r²SCAN run on BaErCuS3 (space group Cmcm) finished: electronic permittivity by r2SCAN = 6.06
r²SCAN run on RbAlS3 (space group Cc) finished: electronic permittivity by r2SCAN = 3.30
r²SCAN run on AgMgGaTe3 (space group Cm) finished: electronic permittivity by r2SCAN = 7.93
r²SCAN run on olivine-type calcium thiosilicate finished: electronic permittivity by r2SCAN = 4.08